Computed values

H + I system (two neutral atoms in free space), state: lowest found, ratio: interaction energy / unscreened nuclear repulsion energy / scalar-relativistic r2SCAN (remark: not checked against measurements) / Coulomb screening function at an internuclear distance of 0.6 Å: 0.0591 / Coulomb screening function at an internuclear distance of 0.7 Å: 0.0418 / Coulomb screening function at an internuclear distance of 0.8 Å: 0.0284 / Coulomb screening function at an internuclear distance of 0.9 Å: 0.0180 / Coulomb screening function at an internuclear distance of 1 Å: 0.0101 / Coulomb screening function at an internuclear distance of 1.1 Å: 0.00421
Si, substitutional iron, most stable configuration of each charge state / DFT-r2SCAN (remark: the spin is unsure) / Ω_rel at q = 0: 0.7 Å^3 / lower bound over defect orientations of the formation energy change per unit tensile biaxial strain in the (001) plane, defect charge 0: -25 meV/% / biaxial strain coefficient of the defect formation energy ((001) plane, tensile positive), highest value over all orientations, charge state 0: 33 meV/% / strain sensitivity of the defect formation energy under [110] uniaxial tensile stress, signed minimum over orientations (q = 0): -12 meV/% / strain derivative of the defect formation energy for uniaxial stress along [110] (tensile strain positive), charge state 0, maximum over defect orientations: 15 meV/%
monoclinic ZrO₂(001) hydroxylated to 7.5 bridged OH groups/nm² / r2SCAN ΔSCF on r2SCAN+rVV10 geometries (remark: its lab check passed, but had no case like this) / binding energy E_b of the 1s level of interior oxygen approximately 5 Å deep (with respect to the vacuum level, aligned to one measured peak): 535.02 eV
HfCp2Cl2 adsorbed on bare TiN(100), molecular adsorption, coverage 0.86 nm⁻² / r2SCAN+rVV10 (remark: the program warned about an electronic state) / total Bader charge summed over the adsorbate atoms, net of nuclear charge: -0.44 e / work function shift upon adsorption: -0.53 eV
hydrogen abstraction from CH₃OH* by hfac* yielding CH₃O* and Hhfac* on the (211) face of rhodium, Hhfac: hexafluoroacetylacetone (enol), hfac: hexafluoroacetylacetonate / optB88-vdW//rev-vdW-DF2 (remark: the same calculation in rev-vdW-DF2 missed its lab check) / activation energy E_a (reference: reactants adsorbed separately): 0.27 eV
amorphous SiO2 with 1.4 free OH per nm², one impact of a neutral 5 eV H atom, incident along the normal, aimed at a point 0.1 Å from the highest Si atom, on a line that passes 1.28 Å from O at the top and 1.96 Å from H 0.1 Å above the top, slab at 0 K, at the moment of the greatest force on the projectile / r2SCAN+rVV10 on r2SCAN geometries (remark: not checked against measurements; one trajectory, not a mean; a learned potential made the glass) / E_pot relative to the resting slab plus the isolated projectile: 4.38 eV
surface reaction CH₂CCHCCH_ads → CH₂CCH_ads + CHC_ads over Mo(111) / rev-vdW-DF2 / breaking C–C bond length in the transition state: 2.13 Å / magnitude of the TS imaginary frequency with the slab atoms held fixed: 250 cm⁻¹ / q_Bader(ads) at the TS: -2.36 e / zero-point energy correction to the forward activation energy: -0.07 eV
SiBr2CH3 adsorbed on Si/Ti-terminated C54-TiSi2(131) (axes a < b < c) / rev-vdW-DF2 (remark: this method missed its lab check; some starts fell apart, so it may be short-lived) / formation energy referenced to gas-phase CH₄, SiH₄, HBr and H₂: -3.68 eV
a free-standing (001) film of 6 cation layers cut from polar orthorhombic (Pca21) Hf0.5Zr0.5O2, polar axis c, Hf and Zr in alternate planes, at -1.5% biaxial strain, with 1 × (OH⁻ added on the positive face and H⁺ added on the negative face) per 26 Å² cell / r2SCAN+rVV10 (remark: not checked against measurements) / bulk in-plane stress parallel to the 4.96 Å cell axis at the film's strain (negative if compressive): -7.48 GPa / σ_yy of the identically strained bulk (in-plane y ⊥ 4.96 Å lattice vector, tensile > 0): -7.88 GPa / magnitude of the in-plane shear component of the bulk stress tensor at the same strain (x along the 4.96 Å cell vector): 0.11 GPa / surface stress component parallel to the 4.96 Å lattice vector (positive = tensile): 2.77 N/m / surface stress perpendicular to the 4.96 Å cell edge (tensile positive): 0.02 N/m / absolute off-diagonal component of the surface stress tensor, with one axis along the 4.96 Å cell edge: 2.56 N/m
near-interface H_i at the GaN(0001)/Al₂O₃ interface, 2.5 Å inside GaN from interface 1, where its (0001) Ga face meets Al₂O₃, bonds to 1 N in charge state +1 and to 2 Ga in charge state -1 / DFT-HSE06 (remark: one site in one model; its depth differs with its charge) / total spin magnetic moment (q = +1): 0.00 μ_B / shortest interatomic distance from the H atom to a bonded neighbour, N, charge state +1: 1.008 Å / intrinsic atomic orbital (IAO) partial charge of H in charge state +1: 0.26 e
InGaZnO₄ (amorphous, quench rate = 3 K/ps), Ga atom (neighbours O at 1.81, 1.88, 1.90 and 1.90 Å; nearest metal Ga at 3.08 Å; 2.2 Å from the defect) at interstitial H (charge 0; as H on metal; nearest metals Zn at 1.7 Å, Ga at 2.2 Å, Ga at 2.7 Å, In at 2.9 Å and Zn at 3.2 Å) / DFT-r2SCAN (remark: a learned potential made the glass; this form is never the stable one in HSE06) / local s spin magnetization inside the PAW sphere: -0.004 electrons / p-projected spin density integrated over the atomic PAW sphere: -0.005 electrons / on-site d spin population (PAW sphere): 0.003 electrons
OH-terminated amorphous Ta₂O₅ (4.7 OH nm⁻²), reaction O-H* + Mo(C6H6)2 → O-Mo(C6H6)(C6H6·H)*, lateral cell area: 1.27 nm² / rev-vdW-DF2//r2SCAN+rVV10 (remark: not checked against measurements; a structure isn't fully relaxed; one patch of a glass that a learned potential made; the slab has a lower form) / energy change of reaction from isolated reactants to adsorbed products: -1.03 eV
pristine Ru(0001), reaction Hf(OiPr)4 → C12H27HfO4* + H* (by C-H scission; Hf(OiPr)4 = tetraisopropoxohafnium) at a full inhibitor layer of butanethiol (bound by BuSH → C4H9S* + ½ H2; 5.7 per nm²), supercell area 1.57 nm², p_gas = 10 Pa / transition-state theory on rev-vdW-DF2//r2SCAN+rVV10 (remark: not checked against measurements; from a constrained structure, not a true saddle; the inhibitors move aside, over an unknown barrier; with estimated vibrations) / Arrhenius activation energy of the reaction from the adsorbed state at 250 °C: 3.83 eV / decadic logarithm of the rate coefficient in s⁻¹ for reaction out of the adsorbed state at 250 °C: -25.5 / log10 of the reactive sticking coefficient at 250 °C: -39.5
monoclinic Ga₂O₃, complex formed by a carbon substitutional on oxygen and a titanium substitutional on gallium, most stable configuration of each charge state / DFT-HSE06 (remark: its two charges lie on unlike sites or axes; not checked against measurements) / charge-state transition level (+/−) referenced to the VBM: 3.24 eV / pressure dependence of the (+1/-1) level above E_V, d(E_T − E_V)/dP: 12 meV/GPa / pressure coefficient of E_C − ε(+1/-1): 34 meV/GPa
Ni(dmap) adsorbed on Ni/Si-terminated NiSi(010) (axes b < a < c), dmap: 1-dimethylamino-2-propoxide / rev-vdW-DF2 / length of the longest C-N bond within the adsorbed species: 1.50 Å
4H-SiC, fluorine substitutional on carbon, at the k site of C, total magnetic moment 1 μ_B for q = +2 and 0 μ_B for q = +1 / HISS (remark: one charge is never the lowest (negative U)) / ΔQ (+2/+1): 2.89 amu^½ Å / largest shift in atomic position between the relaxed +2 and +1 charge states: 0.32 Å
Ir (Fm3̄m, cubic), free-standing [111] NW (diameter 0.44 nm), 7 atoms per unit cell / RPBE on rescaled r2SCAN geometries (remark: not checked against measurements) / formation energy per atom relative to the parent bulk crystal at 0 K: 2.372 eV/atom / (E − E_bulk)/A at 0 K (A the nominal surface area): 2.85 J/m2
the reaction CCC* → C2* + C* on Al/Rh-terminated RhAl(110) / rev-vdW-DF2 (remark: not checked against measurements) / ΔE_rxn (species adsorbed separately): 0.08 eV
NiCl₂ (101̄4), ligand transfer Cl* + Zn(C2H5)2 → C2H5* + ZnCl(C2H5), which hands C2H5 to a top Ni atom (originally bonded to 5 Cl), lateral cell area of 1.44 nm² / RPBE//r2SCAN+rVV10 (remark: r2SCAN+rVV10 missed its lab check on barriers; a lower path may exist; a spin crossing wasn't calculated; its electronic state is in doubt; the saddle may be that of another motion) / intrinsic barrier from the adsorbed state: 0.00 eV / transition-state energy relative to the separated reactants: 0.30 eV / reverse activation energy from an intermediate: 0.19 eV / effective barrier including desorption, defined as the largest rise from any state to a later state: 0.30 eV
a shorted capacitor of polar (Pca21) Hf0.5Zr0.5O2 (001) between Mo(110) electrodes, 8 cation planes thick, ordered alloy, bcc Mo strained to fit the film, abrupt single-domain model, polarization counted from cubic fluorite, with Ti in place of all the outermost cations at its top interface, polarized toward the top interface / RPBE on r2SCAN+rVV10 geometries (remark: not checked against measurements) / E_z in the film (+z along the out-of-plane polarization): 1.2 MV/cm
IrSi (Pnma, orthorhombic), Si excess of 0.2 at.% / r2SCAN + transition-state theory with r2SCAN vibrations (remark: this method missed its lab check on diffusion in compounds; the perfect crystal would probably distort at 0 K; a lower path may exist; the crystal distorts easily, so it may depend on the cell; may not be converged with the cell's size) / E_a of the net-transport (non-tracer) diffusivity of Ir along b at 300 °C: 2.53 eV / log₁₀(D_b / cm² s⁻¹) for net Ir transport at 100 °C (non-tracer): -40.8 / log₁₀(D_b / cm² s⁻¹) for net Ir transport at 300 °C (non-tracer): -28.8 / log₁₀(D_b / cm² s⁻¹) for net Ir transport at 400 °C (non-tracer): -25.5 / D_0,b(Ir), net-transport diffusion coefficient, not tracer: 3e-07 cm²/s / activation volume of the non-tracer, net-transport diffusivity of Ir in the [010] direction: 1.10 atomic volumes
gaseous InBr3 in the saturated vapor over solid InBr3, layered C2/m structure, 2 f.u. per primitive cell / rev-vdW-DF2 (remark: this method missed its lab check on differences between like compounds; melting and decomposition are ignored; the volume may be wrong, to judge by measurements; this functional's sublimation energies depend on the pseudopotentials) / mole fraction at T(P_vap = 1 Torr): 0.71
fragmentation of surface-bound Mo(NH₃)F₃ into surface-bound MoF₃ and NH₃ on the (001) face of beta-Mo₂N terminated by molybdenum and nitrogen / harmonic transition-state theory on r2SCAN+rVV10//rev-vdW-DF2 (remark: the same calculation in rev-vdW-DF2 missed its lab check on barriers; the program warned about an electronic state; may include the slab's own magnetism) / log10 of the site-normalized backward rate constant in s⁻¹ at unit coverages, 300 °C: 6.2
polar orthorhombic (Pca21) ZrO₂ with La on 12.5% of the cation sites and F on 6.25% of the anion sites, σ = 0, Zr₂₈La₄O₆₀F₄ SQS (one configuration), homogeneous P reversal through Pbcm, O anions traversing the metal planes / HSE06 on r2SCAN+rVV10 geometries / computed E_gap (at the transition state): 5.2 eV
Ga + Hf system (two neutral atoms in free space), state: lowest found, ratio: interaction energy / unscreened nuclear repulsion energy / scalar-relativistic r2SCAN (remark: not checked against measurements; lacks spin-orbit coupling, which matters here) / Coulomb screening function at an internuclear distance of 1 Å: 0.00517 / Coulomb screening function at an internuclear distance of 1.1 Å: 0.00360 / Coulomb screening function at an internuclear distance of 1.2 Å: 0.00251 / Coulomb screening function at an internuclear distance of 1.3 Å: 0.00175 / Coulomb screening function at an internuclear distance of 1.4 Å: 0.00122 / Coulomb screening function at an internuclear distance of 1.5 Å: 0.000840
C2H2 adsorbed on Al-terminated θ-CuAl2(001) / RPBE//rev-vdW-DF2 (remark: the same calculation in rev-vdW-DF2 missed its lab check on binding energies) / ΔG_ads (harmonic approximation, 200 °C, 10 Pa): -0.51 eV / ΔG_ads (harmonic approximation, 300 °C, 10 Pa): -0.26 eV / ΔG_ads (harmonic approximation, 400 °C, 10 Pa): 0.00 eV
O⁺ elimination from NbO(NH₂)₂⁺ in vacuum to yield Nb(NH₂)₂ / ωB97M-V//ωB97X-D3(BJ) (remark: not checked against measurements) / 0 K dissociation energy: 14.48 eV
the reaction Al(N(CH3)2)(acac)* → Al(N(CH3)2)* + acac* on Al/Ni-terminated NiAl(110), acac: acetylacetonate / harmonic transition-state theory on r2SCAN+rVV10//rev-vdW-DF2 (remark: the same calculation in rev-vdW-DF2 missed its lab check on barriers) / log10 of the forward rate constant in s⁻¹ at 200 °C: -6.4 / log10 of the forward rate constant in s⁻¹ at 300 °C: -2.6 / log10 of the forward rate constant in s⁻¹ at 400 °C: 0.0 / log10 of the site-normalized backward rate constant in s⁻¹ at unit coverages, 300 °C: 8.8
a-In–Ga–Zn–O with cation ratio In:Ga:Zn = 1:4:1, Ga atom (bonded to 4 O at 1.83 to 1.95 Å), defect-free, melt-quenched sample 2 / HSE06 on r2SCAN geometries (remark: such values missed their lab check; a learned potential made the glass; the sign means little, as η is near 1) / ⁷¹Ga quadrupolar coupling constant C_Q: 17.7 MHz
Cu interstitial defect in hydrogenated amorphous silicon nitride with excess Si (SiN:H, 13 at.% H), q = -1, midgap Fermi level, mean over the most stable site in each supercell / r2SCAN+rVV10 on r2SCAN geometries (remark: not checked against measurements; the glass is a bond-switching model; the guest binds to a flaw of the glass in some cells) / heat of solution relative to bulk Cu: 1.70 eV / E_sol vs. isolated Cu atom: -2.43 eV
substitutional Pd on the Mo site in freestanding 2H-MoTe₂ monolayer / DFT-HSE06 (remark: a hybrid suits the metal reservoir poorly; not checked against measurements) / formation energy of the uncharged defect relative to face-centred cubic palladium and body-centred cubic molybdenum: 1.85 eV
gaseous HfH2Cl⁻, anion of: chlorodihydridohafnium / ωB97M-V//ωB97X-D3(BJ) (remark: spin-contaminated) / spin multiplicity of the lowest electronic state: 1